{"formula": "Zr4NiSi", "sg": "I422", "xc": "r2SCAN", "interband part of Im ε(ω) at a photon energy of 0.5 eV": 100, "interband part of Im ε(ω) at a photon energy of 0.75 eV": 62, "interband part of Im ε(ω) at a photon energy of 1 eV": 45, "interband part of Im ε(ω) at a photon energy of 1.25 eV": 41, "interband part of Im ε(ω) at a photon energy of 1.5 eV": 35, "interband part of Im ε(ω) at a photon energy of 2 eV": 14}
{"formula": "orthorhombic Al9Pd4Sc11", "sg": "Cmmm", "xc": "r2SCAN", "interband part of Im ε(ω) at a photon energy of 0.5 eV": 53, "interband part of Im ε(ω) at a photon energy of 0.75 eV": 41, "interband part of Im ε(ω) at a photon energy of 1 eV": 33, "interband part of Im ε(ω) at a photon energy of 1.25 eV": 28, "interband part of Im ε(ω) at a photon energy of 1.5 eV": 26, "interband part of Im ε(ω) at a photon energy of 2 eV": 23}
{"formula": "tetragonal IrNb2Si2", "sg": "P4/mbm", "xc": "r2SCAN", "interband part of Im ε(ω) at a photon energy of 3 eV": 19, "interband part of Im ε(ω) at a photon energy of 5 eV": 10}
{"formula": "tetragonal Sn3RuY", "sg": "I4mm", "xc": "r2SCAN", "interband part of Im ε(ω) at a photon energy of 0.5 eV": 19, "interband part of Im ε(ω) at a photon energy of 0.75 eV": 31, "interband part of Im ε(ω) at a photon energy of 1 eV": 25, "interband part of Im ε(ω) at a photon energy of 1.25 eV": 26, "interband part of Im ε(ω) at a photon energy of 1.5 eV": 32, "interband part of Im ε(ω) at a photon energy of 2 eV": 23}
{"formula": "Mg3Pd3Ga", "sg": "R-3m", "xc": "r2SCAN", "interband part of Im ε(ω) at a photon energy of 0.5 eV": 64, "interband part of Im ε(ω) at a photon energy of 0.75 eV": 57, "interband part of Im ε(ω) at a photon energy of 1 eV": 46, "interband part of Im ε(ω) at a photon energy of 1.25 eV": 25, "interband part of Im ε(ω) at a photon energy of 1.5 eV": 15, "interband part of Im ε(ω) at a photon energy of 2 eV": 6.6}
{"formula": "tetragonal AlZnZr2", "sg": "I4/mmm", "xc": "r2SCAN", "interband part of Im ε(ω) at a photon energy of 0.5 eV": 56, "interband part of Im ε(ω) at a photon energy of 0.75 eV": 51, "interband part of Im ε(ω) at a photon energy of 1 eV": 30, "interband part of Im ε(ω) at a photon energy of 1.25 eV": 21, "interband part of Im ε(ω) at a photon energy of 1.5 eV": 20, "interband part of Im ε(ω) at a photon energy of 2 eV": 16}
{"formula": "hexagonal PtTi6Te2", "sg": "P-62m", "xc": "r2SCAN", "interband part of Im ε(ω) at a photon energy of 0.5 eV": 70, "interband part of Im ε(ω) at a photon energy of 0.75 eV": 54, "interband part of Im ε(ω) at a photon energy of 1 eV": 39, "interband part of Im ε(ω) at a photon energy of 1.25 eV": 41, "interband part of Im ε(ω) at a photon energy of 1.5 eV": 28, "interband part of Im ε(ω) at a photon energy of 2 eV": 22}
{"formula": "CoPd2Pt", "sg": "P4/mmm", "xc": "r2SCAN", "interband part of Im ε(ω) at a photon energy of 3 eV": 12, "interband part of Im ε(ω) at a photon energy of 5 eV": 4.8}
{"formula": "orthorhombic BiAu3Ca", "sg": "Cmcm", "xc": "r2SCAN", "interband part of Im ε(ω) at a photon energy of 3 eV": 8.3, "interband part of Im ε(ω) at a photon energy of 5 eV": 5.7}
{"formula": "cubic Cr4GaZnS8", "sg": "F-43m", "xc": "r2SCAN", "interband part of Im ε(ω) at a photon energy of 0.5 eV": 2.7, "interband part of Im ε(ω) at a photon energy of 0.75 eV": 4.0, "interband part of Im ε(ω) at a photon energy of 1 eV": 1.8, "interband part of Im ε(ω) at a photon energy of 1.25 eV": 0.38, "interband part of Im ε(ω) at a photon energy of 1.5 eV": 0.32, "interband part of Im ε(ω) at a photon energy of 2 eV": 2.2}
{"formula": "rhombohedral Nb2O3F3", "sg": "R-3m", "xc": "r2SCAN", "interband part of Im ε(ω) at a photon energy of 0.5 eV": 0.13, "interband part of Im ε(ω) at a photon energy of 0.75 eV": 0.04, "interband part of Im ε(ω) at a photon energy of 1 eV": 0.02, "interband part of Im ε(ω) at a photon energy of 1.25 eV": 0.01, "interband part of Im ε(ω) at a photon energy of 1.5 eV": 0.01, "interband part of Im ε(ω) at a photon energy of 2 eV": 0.01}
{"formula": "CaPdAl", "sg": "Pnma", "xc": "r2SCAN", "interband part of Im ε(ω) at a photon energy of 3 eV": 6.9, "interband part of Im ε(ω) at a photon energy of 5 eV": 3.8}
{"formula": "orthorhombic Co2NiLiF8", "sg": "Cmmm", "xc": "r²SCAN+U", "interband part of Im ε(ω) at a photon energy of 3 eV": 0.38, "interband part of Im ε(ω) at a photon energy of 5 eV": 0.68}
{"formula": "cubic Al2Th", "sg": "Fd-3m", "xc": "r2SCAN", "interband part of Im ε(ω) at a photon energy of 0.5 eV": 57, "interband part of Im ε(ω) at a photon energy of 0.75 eV": 47, "interband part of Im ε(ω) at a photon energy of 1 eV": 49, "interband part of Im ε(ω) at a photon energy of 1.25 eV": 52, "interband part of Im ε(ω) at a photon energy of 1.5 eV": 45, "interband part of Im ε(ω) at a photon energy of 2 eV": 31}
{"formula": "monoclinic AuAg2Pt", "sg": "C2/m", "xc": "r2SCAN", "interband part of Im ε(ω) at a photon energy of 3 eV": 9.9, "interband part of Im ε(ω) at a photon energy of 5 eV": 5.2}
{"formula": "Mn2FeCo2IrAl2", "sg": "P-4m2", "xc": "r2SCAN", "interband part of Im ε(ω) at a photon energy of 3 eV": 21, "interband part of Im ε(ω) at a photon energy of 5 eV": 7.5}
{"formula": "La3Cu2Si4", "sg": "C2/m", "xc": "r2SCAN", "interband part of Im ε(ω) at a photon energy of 3 eV": 13, "interband part of Im ε(ω) at a photon energy of 5 eV": 9.6}
{"formula": "rhombohedral BiPd3Sr2", "sg": "R-3m", "xc": "r2SCAN", "interband part of Im ε(ω) at a photon energy of 3 eV": 6.0, "interband part of Im ε(ω) at a photon energy of 5 eV": 5.9}
{"formula": "orthorhombic Zn2Au3Sr", "sg": "Cmcm", "xc": "r2SCAN", "interband part of Im ε(ω) at a photon energy of 0.5 eV": 89, "interband part of Im ε(ω) at a photon energy of 0.75 eV": 48, "interband part of Im ε(ω) at a photon energy of 1 eV": 35, "interband part of Im ε(ω) at a photon energy of 1.25 eV": 30, "interband part of Im ε(ω) at a photon energy of 1.5 eV": 28, "interband part of Im ε(ω) at a photon energy of 2 eV": 20}
{"formula": "C40 TaSi2", "sg": "P6422", "xc": "r2SCAN", "interband part of Im ε(ω) at a photon energy of 3 eV": 23, "interband part of Im ε(ω) at a photon energy of 5 eV": 19}
{"formula": "monoclinic GaY6Te3S2", "sg": "C2/m", "xc": "r²SCAN+rVV10", "interband part of Im ε(ω) at a photon energy of 0.5 eV": 17, "interband part of Im ε(ω) at a photon energy of 0.75 eV": 5.9, "interband part of Im ε(ω) at a photon energy of 1 eV": 5.8, "interband part of Im ε(ω) at a photon energy of 1.25 eV": 9.3, "interband part of Im ε(ω) at a photon energy of 1.5 eV": 13, "interband part of Im ε(ω) at a photon energy of 2 eV": 8.0}
{"formula": "orthorhombic RuYSi", "sg": "Pnma", "xc": "r2SCAN", "interband part of Im ε(ω) at a photon energy of 3 eV": 14, "interband part of Im ε(ω) at a photon energy of 5 eV": 9.5}
{"formula": "tetragonal Ga2CuSe4", "sg": "I-42m", "xc": "r2SCAN", "interband part of Im ε(ω) at a photon energy of 3 eV": 2.1, "interband part of Im ε(ω) at a photon energy of 5 eV": 9.1}
{"formula": "orthorhombic Zr4C2Sb", "sg": "Cmcm", "xc": "r2SCAN", "interband part of Im ε(ω) at a photon energy of 0.5 eV": 39, "interband part of Im ε(ω) at a photon energy of 0.75 eV": 34, "interband part of Im ε(ω) at a photon energy of 1 eV": 33, "interband part of Im ε(ω) at a photon energy of 1.25 eV": 25, "interband part of Im ε(ω) at a photon energy of 1.5 eV": 21, "interband part of Im ε(ω) at a photon energy of 2 eV": 13}